Calculated properties

(110) facet of ZnF2, vacancy left by removing a top Zn atom (originally bonded to 5 F) and 2 F, in-plane supercell area: 1.65 nm2 | ωB97M-V//r2SCAN+rVV10 (remark: not checked against measurements) | change in energy once the other metal atoms can change sites -0.68 eV
(01-12) GaF3 at the fivefold site, vacancy left by removing a top Ga atom (originally bonded to 5 F) and 3 F, in-plane supercell area: 2.01 nm2 | ωB97M-V//r2SCAN+rVV10 (remark: not checked against measurements) | change in energy once the other metal atoms can change sites -0.34 eV
6-fold site of α-AlF3(01-12), vacancy left by removing a top Al atom (originally bonded to 6 F) and 3 F, in-plane supercell area: 1.92 nm2 | rev-vdW-DF2//r2SCAN+rVV10 (remark: not checked against measurements) | change in energy once the other metal atoms can change sites -0.25 eV